rev-vdW-DF2//r²SCAN+rVV10 predicts that the reaction B(C2H5)3(g) + NH2* → NH(B(C2H5)2)* + C2H6(g) (exchange with a surface group; the two bonds swap partners) at a surface Al atom on otherwise H-covered AlN(0001) (H on three top atoms in four, a neighbouring Al bears H, 1.00 nm² cell) (remark: not checked against measurements; the surface rearranged as it relaxed) has an E_rxn (non-interacting reactants to non-interacting products) of -1.33 eV, a reaction energy ΔE_r before product desorption, referenced to the separated reactants of -1.52 eV and a volatile by-product desorption energy of 0.19 eV. PBE0-D3(BJ) on r²SCAN+rVV10 geometries predicts that the reaction Si-Si + NH3 → Si-NH2 + H-Si of one molecule with one Si-Si bond in silicon-rich hydrogenated amorphous silicon nitride (SiN:H) with 13% H (modelled as Si52N56H16) (at one 2.37 Å bond picked as typical, with the attacked Si bonded to 2 N and 2 Si, and the leaving Si to 1 H, 2 N and 1 Si at angles of 100°, 114° and 119° to the bond) (remark: the same calculation in r2SCAN+rVV10 missed its lab check on reaction energies; the glass is a bond-switching model; other bonds change too) has a net reaction energy E_rxn (reference: molecule in vacuum and empty glass matrix, negative values favorable) of 0.42 eV. optB88-vdW//rev-vdW-DF2 predicts that the reaction CH2CHC* → CHCHC* + H* on Al-terminated Ni2Al3(10-11) (remark: not checked against measurements) has a ΔE_rxn (species adsorbed separately) of -0.06 eV. rev-vdW-DF2 gives the CCHCHCHCCHCHC* + O* → CCHCHCCCHCHC* + OH* step on the (111) surface of Pt (remark: not checked against measurements) a ΔE_rxn (species adsorbed separately) of 0.04 eV. RPBE//rev-vdW-DF2 predicts that the reaction Ni(tmeda)Cl2* + Al(CH3)3* → Ni(tmeda)Cl* + Al(CH3)3Cl* on Ni(111) (tmeda: tetramethylethylenediamine) (remark: this method puts whole depositions too far uphill; a bond is so stretched that an adsorbate may be little more than its pieces) has a ΔE_rxn (species adsorbed separately) of -0.78 eV. optB88-vdW//rev-vdW-DF2 predicts that the reaction Co(iPr-dad)2* → Co(CH3CH(CH3)NCHCNCH(CH3)CH3)(iPr-dad)* + H* on Co/Si-terminated CoSi2(110) (iPr-dad: 1,4-diisopropyl-1,4-diazabutadiene) (remark: this method puts whole depositions too far uphill) has a ΔE_rxn (species adsorbed separately) of -1.77 eV. ωB97M-V//r²SCAN+rVV10 predicts that the ligand transfer F* + SiCl2(CH3)2 → Cl* + SiFCl(CH3)2, which hands Cl to a top Ga atom (originally bonded to 3 N and 3 F) on GaN(0001) with three F for every four top Ga atoms (surface area of 1.40 nm² per cell) (remark: not checked against measurements; the polar slab has an unscreened field) has a reaction energy from the separated reactants to the separated products, in the surface's lowest form found of -0.92 eV. rev-vdW-DF2 gives the reaction Mo(C6H6)2* → Mo(cyclo[CCHCHCHCHCH])(C6H6)* + H* on Mo/Si-terminated tetragonal MoSi2(110) (remark: this method puts whole depositions too far uphill) a ΔE_rxn (species adsorbed separately) of -1.82 eV.